DFT results

Q: What does PET-OMat-S (machine-learned potential) give for Zn4Ag4Au5(110) surface [#87] (film thickness 7.1 Å)?
A: The surface energy γ is 0.87 J m-2.

Q: What does HSE12 give for AlCuSe2(101) surface [#84] (film thickness 16.7 Å) (remark: doubtful: it includes the strain energy of another functional's geometry)?
A: The surface energy γ is 0.38 J m-2.

Q: What does r2SCAN+D3(BJ) give for the (11-20) surface of Li4BaBi2 [R-3m] (12.1 Å film)?
A: The surface energy γ is 0.75 J m-2.

Task: estimate the r2SCAN+rVV10 result for TaFeSr2O6(010) surface [#14] (film thickness 5.6 Å) (remark: not the ground state; doubtful: it includes the strain energy of another functional's geometry).
Answer: surface energy γ 1.31 J m-2

Q: What does SOGGA give for MoV3(010) surface [#71] (film thickness 12.8 Å) (remark: doubtful: it includes the strain energy of another functional's geometry)?
A: The surface energy γ is 2.97 J m-2.

Q: What does PBEsol give for NbBiO4(110) surface [#36] (film thickness 11.3 Å)?
A: The surface energy γ is 0.51 J m-2.

Q: What does r2SCAN+SOC give for GaCu2AgS4(010) surface [#31] (film thickness 12.7 Å) (remark: doubtful: it includes the strain energy of another functional's geometry)?
A: The surface energy γ is 0.53 J m-2.

Q: What does SG4 give for Ga2MgCa(110) surface [#225] (film thickness 7.3 Å) (remark: doubtful: it includes the strain energy of another functional's geometry)?
A: The surface energy γ is 0.83 J m-2.

Task: estimate the PBEsol result for AlRh5Ti4(110) surface [#123] (film thickness 8.2 Å).
Answer: surface energy γ 2.24 J m-2

Q: What does HSE06 give for η-Sn4Au(100) surface [#68] (film thickness 9.8 Å) (remark: doubtful: it includes the strain energy of another functional's geometry)?
A: The surface energy γ is 0.56 J m-2.

Q: What does HSE06 give for Ta2Hf2C3(11-20) surface [#160] (film thickness 6.4 Å) (remark: doubtful: it includes the strain energy of another functional's geometry)?
A: The surface energy γ is 3.37 J m-2.

Q: What does MACE-MPA-0 (machine-learned potential) give for AgW7(010) surface [#65] (film thickness 8.9 Å)?
A: The surface energy γ is 2.73 J m-2.

Q: What does SevenNet-0 (machine-learned potential) give for Sn3Se4(110) surface [#12] (film thickness 11.5 Å)?
A: The surface energy γ is 0.15 J m-2.

Task: estimate the PBEsol result for GaMnSi(001) surface [#139] (film thickness 9.2 Å).
Answer: surface energy γ 1.12 J m-2

Q: What does r²SCAN give for ordered In0.75Ga0.25P0.5Sb0.5(11-20) surface [#160] (film thickness 6.5 Å)?
A: The surface energy γ is 0.57 J m-2.

Q: What does PET-MAD-S 1.6 (machine-learned potential) give for Y4C2Te(11-20) surface [#166] (film thickness 9.2 Å)?
A: The surface energy γ is 1.17 J m-2.

Q: What does r²SCAN give for the (010) surface of PtPdTeSe3 [Pc] (12.0 Å film) (remark: doubtful: it includes the strain energy of another functional's geometry)?
A: The surface energy γ is 0.67 J m-2.

Q: What does PBEsol give for Ga6NiLa2(110) surface [#225] (film thickness 12.5 Å)?
A: The surface energy γ is 1.20 J m-2.

Q: What does SevenNet-l3i5 (machine-learned potential) give for the (110) surface of Heusler TiPd2Al [Fm-3m] (6.6 Å film)?
A: The surface energy γ is 1.29 J m-2.

Task: estimate the HSE06 result for AlGaTe3(010) surface [#9] (film thickness 18.9 Å).
Answer: surface energy γ 0.32 J m-2

Task: estimate the WC result for AuPt(101) surface [#129] (film thickness 10.6 Å) (remark: doubtful: it includes the strain energy of another functional's geometry).
Answer: surface energy γ 1.82 J m-2

Q: What does r²SCAN give for the (110) surface of CoNi5 [P4/mmm] (5.2 Å film) (remark: doubtful: it includes the strain energy of another functional's geometry)?
A: The surface energy γ is 2.55 J m-2.

Task: estimate the r2SCAN+SOC result for the (110) surface of Ir3ZnGa2 [P4/mmm] (8.5 Å film) (remark: doubtful: it includes the strain energy of another functional's geometry).
Answer: surface energy γ 1.82 J m-2

Task: estimate the HSEsol result for the (001) surface of Ti4Mo3 [C2/m] (10.4 Å film) (remark: doubtful: it includes the strain energy of another functional's geometry).
Answer: surface energy γ 2.75 J m-2